Relaxed structures from a DFT study of an O vacancy in amorphous In-Ga-Zn oxide (In:Ga:Zn = 3:1:1)

They can include metastable forms and reference structures, such as a clean host or a free molecule. Learned potentials proposed many of the starting structures, and made any amorphous part.

A periodic cell (Ga14In42O97Zn14, charge +2), relaxed in r2SCAN:
167
Lattice="13.011 0 0 0 13.011 0 0 0 13.011" pbc="T T T"
In 9.381 5.887 0.023
Zn 0.921 8.212 0.006
O 5.144 9.698 0.178
In 1.387 2.814 0.429
In 6.21 0.665 0.469
O 12.488 9.499 0.497
O 2.527 4.66 0.715
In 8.91 11.307 0.745
In 11.185 3.295 0.823
Ga 3.596 10.723 0.761
Zn 6.625 8.623 0.926
O 12.889 0.322 1.045
In 7.615 3.539 1.175
In 4.347 3.694 1.221
O 6.137 5.129 1.255
In 0.253 11.322 1.278
O 9.993 1.579 1.374
Zn 10.924 8.732 1.362
O 5.883 2.391 1.528
O 2.257 11.75 1.537
O 4.871 12.311 1.504
O 9.551 4.507 1.619
O 8.1 9.608 1.699
O 7.701 12.75 1.719
O 10.734 11.398 1.808
O 12.979 3.212 1.878
O 1.182 7.531 1.872
O 2.774 2.285 2.026
Zn 11.315 0.346 2.117
In 2.095 5.812 2.353
O 3.467 9.584 2.471
In 3.135 0.279 2.589
O 5.978 7.789 2.647
Zn 8.815 1.255 2.884
O 4.045 5.152 2.948
Ga 5.771 5.98 2.856
O 7.907 3.115 3.202
O 10.504 8.789 3.193
In 6.257 12.225 3.211
In 1.638 9.02 3.26
O 0.209 10.525 3.316
Ga 4.873 9.048 3.45
In 1.114 2.709 3.63
In 8.146 8.928 3.744
In 9.71 4.283 3.838
In 10.909 10.758 3.833
O 11.434 5.428 3.893
O 6.159 10.297 3.948
O 1.473 4.754 3.968
O 8.678 6.817 3.996
O 11.669 12.837 4.002
O 4.652 0.252 4.07
O 1.584 0.62 4.098
Zn 10.61 7.157 4.197
O 7.705 0.383 4.38
O 9.922 2.202 4.433
O 6.097 5.346 4.533
O 8.953 10.719 4.598
O 1.435 7.777 4.905
In 0.46 12.008 4.906
In 4.288 4.328 4.962
In 0.136 5.89 5.088
In 7.672 2.394 5.176
O 3.09 2.61 5.216
O 4.358 8.659 5.153
O 12.979 2.633 5.466
Ga 4.338 1.19 5.581
In 11.299 1.188 5.603
Ga 8.303 12.094 5.624
O 8.585 4.316 5.713
In 7.586 6.269 5.732
O 11.848 7.492 5.754
O 7.318 8.476 5.806
O 11.772 10.656 5.824
O 5.634 2.536 5.95
O 1.618 10.69 6.036
In 5.729 9.929 6.184
O 3.497 5.617 6.321
In 1.594 1.481 6.388
In 3.065 7.67 6.404
In 0.135 9.096 6.409
O 6.707 11.814 6.489
O 9.819 12.719 6.508
O 3.247 0.182 6.736
O 12.999 0.159 6.737
O 10.912 4.882 7.011
O 0.644 5.365 7.032
O 8.097 2.227 7.295
Ga 9.471 3.744 7.326
O 9.014 6.892 7.33
O 10.806 2.288 7.433
Ga 10.734 11.013 7.351
Ga 2.674 11.456 7.403
In 12.512 3.652 7.47
O 6.613 5.399 7.507
In 11.121 6.825 7.6
O 4.049 10.272 7.585
O 1.492 8.171 7.667
In 8.231 8.774 7.804
In 6.31 3.26 7.907
In 2.471 4.658 7.852
O 1.462 2.805 8.008
O 11.504 9.145 7.967
O 4.481 7.509 8.054
O 9.109 10.553 8.102
O 6.413 9.661 8.253
In 9.534 0.873 8.355
Zn 6.722 11.667 8.434
O 4.455 4.123 8.587
Ga 5.088 5.888 8.594
Zn 12.992 12.646 8.726
O 11.098 12.119 8.845
Ga 4.695 9.109 8.989
O 1.698 11.726 8.959
O 8.883 4.189 9.068
In 8.041 6.015 9.121
O 8.134 12.749 9.368
O 12.448 3.828 9.584
O 2.515 5.806 9.602
O 11.948 6.924 9.564
In 1.488 7.651 9.66
O 8.662 7.857 9.756
Ga 11.713 8.788 9.758
O 6.467 2.582 9.887
O 3.373 1.863 10.002
O 5.678 12.233 9.972
O 12.898 0.972 10.145
In 1.395 2.426 10.129
O 6.189 5.957 10.086
O 3.072 8.991 10.136
In 9.465 11.408 10.212
O 9.676 1.785 10.302
Zn 11.441 2.418 10.352
O 0.308 9.267 10.464
Zn 6.837 0.701 10.571
Ga 4.797 2.75 10.73
Zn 8.296 3.135 10.728
O 5.497 8.966 10.691
O 10.494 9.654 10.83
In 1.887 10.687 10.848
In 12.552 5.363 11.003
Zn 3.416 0.383 11.37
In 5.772 10.865 11.462
O 1.173 3.938 11.595
In 8.669 8.606 11.648
In 2.742 5.421 11.701
O 1.004 6.774 11.692
O 7.918 10.589 11.839
O 5.056 1.265 11.91
Ga 4.012 8.582 11.855
O 3.627 11.559 11.871
O 0.308 11.681 11.944
O 4.559 4.122 11.963
Zn 11.726 10.59 12.012
Ga 12.986 0.508 12.122
O 1.721 1.256 12.129
In 6.046 5.795 12.139
O 10.208 12.073 12.129
O 7.821 1.345 12.246
O 7.949 4.444 12.214
Zn 9.767 0.997 12.288
O 11.68 1.932 12.268
O 4.174 6.836 12.346
O 11.098 4.846 12.366
O 2.488 9.393 12.727
O 7.467 7.247 12.763
O 10.165 7.771 12.916

A periodic cell (Ga14In42O97Zn14, charge +2), relaxed in HSE06:
167
Lattice="13.011 0 0 0 13.011 0 0 0 13.011" pbc="T T T"
In 9.409 5.872 0.026
O 5.141 9.706 0.172
In 1.409 2.829 0.421
In 6.232 0.691 0.488
O 12.499 9.509 0.495
O 2.543 4.667 0.709
Ga 3.598 10.726 0.742
In 11.184 3.265 0.808
In 8.875 11.293 0.755
Zn 6.621 8.612 0.937
O 12.863 0.267 1.02
In 7.61 3.63 1.242
In 4.355 3.702 1.222
O 6.114 5.168 1.27
In 0.305 11.307 1.259
O 9.998 1.575 1.385
Zn 10.933 8.742 1.368
O 5.92 2.438 1.509
O 2.284 11.789 1.494
O 4.891 12.342 1.511
O 9.575 4.508 1.633
O 8.08 9.605 1.728
O 7.699 12.748 1.74
O 12.978 3.163 1.85
O 10.684 11.374 1.817
O 1.222 7.523 1.868
O 2.788 2.292 2.011
Zn 11.302 0.299 2.098
In 2.098 5.796 2.349
O 3.446 9.628 2.489
In 3.149 0.293 2.578
O 5.903 7.803 2.639
Zn 8.802 1.25 2.884
Ga 5.725 6.007 2.871
O 4.03 5.131 2.969
O 7.932 3.119 3.229
O 10.547 8.795 3.203
In 6.246 12.24 3.22
In 1.632 9.011 3.253
O 0.243 10.543 3.295
Ga 4.852 9.085 3.459
In 1.095 2.701 3.619
In 8.139 8.964 3.768
In 10.917 10.757 3.834
In 9.756 4.224 3.861
O 1.4 4.749 3.919
O 11.41 5.428 3.934
O 8.656 6.896 4.017
O 6.149 10.318 3.956
O 11.677 12.822 4.005
O 4.647 0.274 4.066
O 1.588 0.631 4.075
Zn 10.594 7.164 4.21
O 7.691 0.391 4.399
O 9.926 2.174 4.452
O 6.09 5.372 4.538
O 8.967 10.726 4.607
O 1.426 7.785 4.894
In 0.474 12.014 4.893
In 4.314 4.327 4.986
In 0.134 5.898 5.089
In 7.682 2.394 5.195
O 3.096 2.628 5.223
O 4.342 8.695 5.162
O 12.977 2.621 5.459
Ga 4.33 1.207 5.577
In 11.31 1.169 5.609
Ga 8.305 12.096 5.626
O 8.605 4.321 5.709
In 7.598 6.278 5.726
O 11.858 7.484 5.771
O 7.3 8.488 5.828
O 11.777 10.647 5.821
O 5.642 2.541 5.952
O 1.605 10.701 6.04
In 5.726 9.935 6.194
O 3.443 5.627 6.269
In 1.593 1.5 6.384
In 3.063 7.672 6.386
In 0.139 9.096 6.414
O 6.72 11.798 6.495
O 9.818 12.718 6.513
O 0.004 0.165 6.72
O 3.235 0.198 6.723
O 0.636 5.338 7.009
O 10.908 4.882 7.068
O 8.09 2.244 7.305
Ga 9.468 3.746 7.34
O 9.015 6.911 7.334
Ga 10.745 11.003 7.349
O 10.804 2.285 7.428
Ga 2.671 11.466 7.395
In 12.506 3.65 7.481
O 6.634 5.407 7.5
In 11.114 6.832 7.603
O 1.497 8.153 7.65
O 4.057 10.299 7.592
In 2.465 4.672 7.83
In 8.213 8.778 7.807
In 6.306 3.268 7.92
O 1.463 2.817 8.005
O 11.534 9.144 7.97
O 4.466 7.503 8.051
O 9.137 10.521 8.109
In 9.538 0.87 8.349
O 6.404 9.658 8.257
Zn 6.715 11.66 8.44
O 4.454 4.155 8.498
Ga 5.107 5.895 8.579
Zn 12.998 12.649 8.722
O 11.104 12.115 8.836
Ga 4.683 9.109 8.98
O 1.699 11.72 8.952
O 8.86 4.201 9.072
In 8.042 6.025 9.11
O 8.165 12.721 9.344
O 12.454 3.82 9.592
O 2.484 5.787 9.594
O 11.921 6.915 9.566
In 1.507 7.645 9.644
O 8.624 7.86 9.759
Ga 11.73 8.78 9.759
O 6.451 2.578 9.895
O 3.377 1.89 10.034
O 5.71 12.231 10.003
O 12.922 0.98 10.14
In 1.404 2.435 10.125
O 6.197 5.929 10.077
O 3.066 8.987 10.126
In 9.481 11.385 10.197
O 9.666 1.793 10.284
Zn 11.447 2.397 10.35
O 0.333 9.239 10.443
Zn 6.879 0.684 10.552
Zn 8.29 3.146 10.724
O 5.475 8.973 10.681
Ga 4.812 2.717 10.794
O 10.506 9.64 10.826
In 1.883 10.678 10.829
In 12.559 5.357 10.994
Zn 3.404 0.385 11.407
In 5.778 10.849 11.462
O 1.187 3.936 11.593
In 8.675 8.59 11.648
In 2.744 5.419 11.688
O 1.003 6.759 11.679
Ga 4.004 8.587 11.845
O 3.619 11.542 11.847
O 7.913 10.552 11.858
O 0.308 11.674 11.911
O 5.024 1.27 11.975
O 4.572 4.133 11.973
Zn 11.705 10.61 12.033
Ga 12.992 0.499 12.116
O 1.707 1.264 12.142
In 6.046 5.807 12.13
O 10.181 12.039 12.125
O 7.816 1.244 12.216
Zn 9.764 0.97 12.276
O 11.659 1.899 12.262
O 7.961 4.439 12.253
O 4.172 6.834 12.302
O 11.122 4.839 12.375
O 2.491 9.389 12.723
O 7.462 7.244 12.754
O 10.143 7.763 12.938
Zn 0.929 8.203 13.008
